An O atom (bonded to 1 Ga and 2 Zn; 3.18 Å from the defect) at an O vacancy (charge 0; the missing O was bonded to 2 Ga and 1 Zn; nearest metals Zn at 1.5 Å, Ga at 1.8 Å, Ga at 2.1 Å, Zn at 3.1 Å and Zn at 3.3 Å) in In-Ga-Zn oxide (amorphous, 1:1:2 metal atomic ratio) was studied in LAK on r2SCAN geometries (remark: such values missed their lab check; a learned potential made the glass; includes a lasting rearrangement of the glass), where its NQCC C_Q for ¹⁷O equals 4.26 MHz. Within DFT (PBEsol), the band of the antisymmetric Si-N stretch of N bonded to Hf and two Si (one mode per cell) at the reacting site after the step N-H* + N-Hf(NH2)3* → (N)2Hf(NH2)2* + NH3 (earlier: HfCl4 binds at N-H and loses Cl as HCl, then NH3 replaces the grafted group's Cl with NH2, releasing HCl (three times)) on β-Si3N4(0001) with 6.0 NH2 and 6.0 NH per nm² (1.5 nm² cell) (remark: not checked against measurements; the product may have lower forms; rough, from few k-points) is found to have an IR intensity per cell summed over both in-plane directions of 740 km/mol. Within r2SCAN+rVV10, the etch step (*O)SiF3 + *Si-F → *O-*Si + SiF4(g) (SiF4 leaving, with a neighbour's F; once the site has reacted with 2 HF) on amorphous SiO2 slab carrying 4.1 F atoms per nm² of surface (at the Si atom initially coordinated to three F at 1.56, 1.57 and 1.57 Å and one O at 1.60 Å, breaking the 1.60 Å bond, 1.45 nm² supercell) (remark: not checked against measurements; one patch of a glass that a learned potential made; one site of one small amorphous model; the surface is metastable, as it has a lower form) is found to have a ΔE to the adsorbed products, before desorption of 2.15 eV. A N–Ga defect pair (N_O–Ga_Zn) in wurtzite zinc oxide (charge +1, spin 1/2, about Cs symmetry, nucleus: O with 1 Ga at 1.88 Å and 3 Zn at 2.02 to 2.04 Å, 3.03 Å from the atom with the most spin) was studied in r2SCAN on HSE06 geometries (remark: in a test radical the isotropic part was over 25% off the all-electron value), where its isotropic part of the ¹⁷O hyperfine tensor equals -1.20 MHz and its uniaxial hyperfine constant b of the oxygen-17 nucleus (A∥ = a + 2b) equals -2.67 MHz. An O atom (bonded to 1 In and 2 Ga; 3.44 Å from the defect) at an O vacancy holding one H (charge -1; as H on metal; the missing O was bonded to 1 In, 1 Ga and 1 Zn; nearest metals Zn at 1.7 Å, Ga at 1.9 Å, In at 2.6 Å, Ga at 3.0 Å and Ga at 3.4 Å) in In-Ga-Zn oxide (amorphous, 1:2:1 metal atomic ratio) was studied in r2SCAN meta-GGA (remark: not checked against measurements; a learned potential made the glass; it may ionize in a larger cell; metals trap two of the electrons, and in HSE06 such forms are almost never as stable as charge +1; without the cell's charged background, about 0.2 eV higher per unit of positive charge; with the core hole its sign may differ), where its initial-state O 1s core-level binding energy shift relative to the O average in the defect-free film equals 0.03 eV and its initial-state oxygen 1s core-electron binding energy minus that of the same atom without the defect equals 0.03 eV. Within r2SCAN molecular dynamics, one impact of a neutral 35 eV Ar atom on clean Si0.5Ge0.5(100) p(2x2) slab with tilted dimers (incident along the surface normal, impact point 0.1 Å from the centre of the widest gap among the topmost atoms, path 0.51 Å from Ge at 2.9 Å below the top and 1.52 Å from Ge at 4.3 Å below the top, substrate at 0 K, depths relative to the highest host atom, positive downward) (remark: one trajectory, not a mean) is found to have a potential energy gained by the system at time 33.8 fs of 21.07 eV, a potential energy gained by the system at time 35.4 fs of 19.36 eV, a potential energy gained by the system at time 64.6 fs of 12.36 eV, a potential energy gained by the system at time 102.1 fs of 15.88 eV, a potential energy gained by the system at time 123.3 fs of 19.33 eV and a potential energy gained by the system at time 154.6 fs of 17.88 eV. Ni on Si's site near the interface of pseudomorphic Si0.75Ge0.25 on Si(001) (depth 2.1 Å in Si0.75Ge0.25 from interface 1, 4 Si nearest neighbours) was studied in HISS (remark: one site in one model), where its spacing of the (q/q−1) and (q+1/q) charge transition levels, U_eff = ε(q/q−1) − ε(q+1/q), at q = 0 equals 0.65 eV and its spacing of the (q/q−1) and (q+1/q) charge transition levels, U_eff = ε(q/q−1) − ε(q+1/q), at q = -1 equals 0.40 eV. An O atom (bonded to 2 In and 2 Zn at 1.97 to 2.15 Å) in In-Ga-Zn oxide (amorphous, 2:1:3 metal atomic ratio) (defect-free, melt-quenched sample 7) was studied in LAK on r2SCAN geometries (remark: such values missed their lab check; a learned potential made the glass), where its NQCC C_Q for ¹⁷O equals 1.93 MHz. a Re monomer on bare RuAl(110) (prior to any reaction with the substrate) was studied in DFT (PBEsol) (remark: the same calculation in r2SCAN+rVV10 missed its lab check), where its binding energy relative to the free atom (positive = bound) equals 6.51 eV. A Sc–O defect pair (Sc_Al–O_N) in wurtzite aluminum nitride (space group P63mc, No. 186) (charge +1, atom: Sc with 3 N at 2.02 to 2.06 Å and 1 O at 2.10 Å, part of the defect) was studied in HSE06 ΔSCF on r2SCAN geometries (remark: such values missed their lab check, which had only other elements), where its Sc 2p core-level binding energy shift relative to substitutional Sc on the Al site in charge state 0 equals 1.13 eV. Cr in an interstitial position in Zn3MgSe4 (space group P-43m, No. 215) (ordered alloy) was studied in HSE06 hybrid DFT (remark: a lower state may be missing; a further charge may be stable; this method missed its lab check), where its highest stable defect charge state equals 2 e and its minimum stable charge state equals 0.00 e. Within LC-ωPBE-D3(BJ)/SMD//B3LYP-D4, the transformation of HOCl plus GeH2(SiH3)2 into HCl plus GeH(OH)(SiH3)2 under aqueous conditions (1 M undissociated species in pure water, implicit solvent only) (remark: checked against only a few measurements) is found to have a ΔG_rxn at 25 °C of -265.5 kJ/mol. O_i diffusion in Ta4N5 (space group I4/m, No. 87) (along the [001] axis of maximum diffusivity) was studied in r2SCAN + harmonic transition-state theory (remark: not checked against measurements; most of the impurity would be trapped at vacancies, so a measured diffusivity would be lower), where its log10 diffusivity (m²/s, T = 100 °C) equals -33.3, its log10 diffusivity (m²/s, T = 400 °C) equals -21.3, its log10 diffusivity (m²/s, T = 800 °C) equals -15.7, its Arrhenius activation energy Ea of diffusion at 400 °C equals 2.01 eV and its log10 of the diffusion pre-exponential factor D0 (m²/s) at 400 °C equals -6.2. The reaction S(g) → S(surface) on 7.5 S/nm² adsorbed on the initially bare 4H-SiC (11-20) surface (cell area 1.07 nm²) was studied in rev-vdW-DF2//r2SCAN+rVV10 (remark: r2SCAN+rVV10 missed its lab check on metals), where its average reaction energy from zero to this coverage equals -4.71 eV. Within HSE06 hybrid DFT, an H at an O vacancy site in amorphous Sn Zn oxide with Sn and Zn in the atomic ratio 2:1 (remark: a learned potential made the glass; not checked against measurements; in r2SCAN it would probably ionise first at some sites) is found to have a standard deviation across sites of the minimum activation energy for a single hop of H from a metal to a hydroxyl, in the +1 charge state of 0.59 eV. The reaction Sn-O + HF → Sn-F + H-O of one molecule with one Sn-O bond in amorphous ZnSnO3 (mean over 3 typical bonds) was studied in PBE0-D3(BJ) on r2SCAN+rVV10 geometries (remark: the same calculation in r2SCAN+rVV10 missed its lab check on reaction energies; a learned potential made the glass; the search is unsure in glasses with a metal; many such bonds gave no path; at some sites the attacked bond doesn't fully break; at some sites it includes a lasting rearrangement of the glass), where its reaction energy ΔE referenced to the isolated molecule and the bare glass, negative if favorable equals -0.11 eV. chd adsorbed on Rh(111) precovered with 1.3 hfac per nm² (1.57 nm² cell, chd: 1,3-cyclohexadiene, hfac: hexafluoroacetylacetonate) was studied in rev-vdW-DF2 (remark: this method missed its lab check on clean surfaces), where its Ead (negative = bound) equals -2.63 eV. A N–Hf defect pair (N_O–Hf_In) in bixbyite indium(III) oxide (space group Ia-3, No. 206) (charge 0, on the In site with 6 O at 2.13 to 2.23 Å, atom: N with 1 Hf at 2.07 Å and 3 In at 2.13 to 2.20 Å, part of the defect) was studied in PBEsol ΔSCF on r2SCAN geometries (remark: such values missed their lab check), where its N 1s core-level binding energy shift relative to substitutional N on the O site in charge state -1 equals 0.36 eV. Within PBEsol on HSE06 geometries, a vacancy–Nb defect pair (Va_O–Nb_Zr) in monoclinic zirconium dioxide (space group P21/c, No. 14) (charge 0, spin 1/2, on the O site with 4 Zr at a mean 2.21 Å, about C1 symmetry, nucleus: O with 1 Nb at 2.17 Å and 3 Zr at 2.19 to 2.22 Å, 2.17 Å from the atom with the most spin) is found to have an isotropic part of the ¹⁷O hyperfine tensor of 1.70 MHz, a uniaxial hyperfine constant b of the oxygen-17 nucleus (A∥ = a + 2b) of -2.70 MHz, a CQ(¹⁷O) of 1.08 MHz and a spin density integrated over the atom's Voronoi cell of 0.028 electrons. A vacancy–Zn defect pair (Va_O–Zn_Ga) in IGZO (InGaZnO4) (space group P2/m, No. 10) (Ga and Zn ordered in rows, charge 0, spin 1/2, on the O site with 2 Ga and 2 Zn at a mean 1.99 Å, about Cs symmetry, nucleus: O with 1 Zn at 1.97 Å and 3 In at 2.17 to 2.18 Å, 1.97 Å from the atom with the most spin, mean of 2 alike) was studied in HSE06 hybrid DFT (remark: this charge is never the stable one), where its p-orbital spin population in the atom's PAW sphere equals 0.024 electrons. A Pt-on-Zn substitution in ZnMgSe2 (space group P-4m2, No. 115) (ordered alloy) was studied in r2SCAN+rVV10 with HSE06 band edges (remark: a charge may not be stable), where its highest stable defect charge state equals 2 e. A periodically ordered alloy containing 1 Li_Ru per 16 Ru lattice sites in ruthenium (Ru) (space group P63/mmc, No. 194) (P-6m2 Ru15Li cell, zero net charge, [0001] tensile loading, transverse and shear stresses relaxed) was studied in r2SCAN meta-GGA (remark: run without spin, though a magnetic state lies lower at the highest stress), where its ε_trans along [2-1-10] at ε_axial = +1% equals -0.2 %, its ε_trans along [2-1-10] at ε_axial = +2.5% equals -0.6 %, its ε_trans along [2-1-10] at ε_axial = +5% equals -1.1 %, its ε_trans along [2-1-10] at ε_axial = +7.5% equals -1.5 %, its ε_trans along [2-1-10] at ε_axial = +10% equals -1.9 % and its ε_trans along [2-1-10] at ε_axial = +12.5% equals -2.3 %. TiCl4* + SiCl3* → TiCl3* + SiCl4* over Si/Ti-terminated C54 TiSi2(131), with the axes ordered a < b < c was studied in harmonic transition-state theory on rev-vdW-DF2 (remark: this method missed its lab check on barriers; further bonds break past the saddle), where its common logarithm of the rate constant of the forward reaction in s⁻¹ per site, at 200 °C and unit coverages equals -3.3, its common logarithm of the rate constant of the forward reaction in s⁻¹ per site, at 300 °C and unit coverages equals -0.5, its common logarithm of the rate constant of the forward reaction in s⁻¹ per site, at 400 °C and unit coverages equals 1.5 and its log10 of the reverse rate constant in s⁻¹ at 300 °C, per site at unit coverages equals 12.4. interstitial oxygen close to the interface of Al2O3 with the (0001) face of 4H-SiC (5.0 Å into the 4H-SiC from interface 2 (4H-SiC C face (000-1) against Al2O3), q=+2 bonding 1 C + 2 Si, q=-2 bonding 3 Si) was studied in r2SCAN meta-GGA (remark: one site in one model; the same calculation in HSE06 missed its lab check), where its spacing of the (q/q−1) and (q+1/q) charge transition levels, U_eff = ε(q/q−1) − ε(q+1/q), at q = +1 equals 0.31 eV.